Q: What does PBEsol give for BaPdAgZn (space group R3m)?
A: The atomic volume is 23.9 Å³ per atom.

Task: estimate the HSE06 result for the ordered Ta0.5Nb0.5Mo(010) surface (space group Cmm2) (11.4 Å slab) (remark: doubtful: it includes the strain energy of another functional's geometry).
Answer: surface energy 2.81 J/m^2

Task: estimate the LDA result for the FePt2(001) surface (space group I4/mmm) (5.7 Å slab).
Answer: DOS within ~0.2 eV of EF 0.841 states/eV per atom, spin polarization around the Fermi energy -22.76 % and max. atomic spin moment ms 3.029 μ_B

Q: What does HSEsol give for the SrRuGa(101) surface (space group P4/nmm) (11.3 Å slab)?
A: The DOS within ~0.2 eV of EF is 0.329 states/eV per atom.

Task: estimate the r2SCAN result for Am2AsP (space group P4/mmm).
Answer: DOS within ~0.4 eV of EF 2.139 states/eV per atom, spin polarization around the Fermi energy 93.66 %, VRH shear modulus G 44.49 GPa, Hill-averaged Young's modulus 108.6 GPa, max. atomic spin moment ms 6.008 μ_B and excess enthalpy over a mechanical mixture of Fm-3m AmP and Fm-3m AmAs 11.22 meV atom⁻¹

Task: estimate the LDA result for the baddeleyite-type TiO2(010) surface (9.7 Å slab) (remark: doubtful: it includes the strain energy of another functional's geometry).
Answer: surface energy 2.53 J/m^2
As measured, TiO2 (rutile, P42/mnm) has a mean surface energy of 2.2 J/m² (calorimetry).

Q: What does r2SCAN+D3(BJ) give for neutral interstitial O in NaAuSe2 (space group P21/c) (supercell size: 32 atoms, reference: pure elements) (remark: doubtful: it includes the strain energy of another functional's geometry)?
A: The defect formation energy is -0.87 eV.

Q: What does PBEsol give for a neutral Ni vacancy defect (next to 12 Ni) in CoNi3 (space group P-6m2) (in the nickel-rich limit, using a cell of 36 atoms)?
A: The defect formation energy is 1.72 eV.